| Crystal | Symmetry | System | Method | Remark | Result |
|---|---|---|---|---|---|
| S-doped Σ11 (113)[1$\bar{1}$0] symmetric tilt grain boundary in fcc Ir | - | Ir-site substitution at the site of greatest compression, GB area per solute 0.86 nm² | r2SCAN meta-GGA | this method missed its lab check | impurity segregation energy with respect to the substitutional position in bulk Ir (negative = attractive) -0.01 eV |
| the reaction 5 MoO2Br2(g) + 4 Si2Cl6(g) + 17 H2(g) → Mo5Si3(s) + 5 SiBr2Cl2(g) + 14 HCl(g) + 10 H2O(g) | - | - | RPBE//rev-vdW-DF2 | this method missed its lab check, putting depositions too far uphill | electronic reaction energy ΔE$_r$ 3.94 eV; Δ$_r$G at 200 °C, p$_i$ = 1 bar for every gas 2.77 eV; Δ$_r$G at 300 °C, p$_i$ = 1 bar for every gas 2.17 eV; Δ$_r$G at 400 °C, p$_i$ = 1 bar for every gas 1.62 eV |
| amorphous Al$_2$O$_3$ with 7.2×10¹⁴ OH/cm² | - | reaction O-H* + MoOCl4 → O-MoOCl3* + HCl at a full inhibitor layer of ethanol (bound by EtOH + OH* → C2H5O* + H2O; 5.4 per nm²), less one molecule per cell,, supercell area of 1.11 nm² | HSE06-D3(BJ)//r2SCAN+rVV10 | not checked against measurements; one patch of a glass that a learned potential made; the slab has a lower form | reaction energy with the products still adsorbed, referenced to the separated reactants 0.33 eV; reaction energy to the fully separated products, referenced to the separated reactants -0.21 eV |
| B-Ta2O5 | C2/c | interstitial Ag | HSE06 + a hydrogenic model with r2SCAN's band mass | a lower state may be missing; less sure for a partly filled d or f shell; the host's gap is unsure; this method missed its lab check | (+/0) charge transition level above the VBM 4.73 eV; (+/0) charge transition level below the CBM 0.03 eV |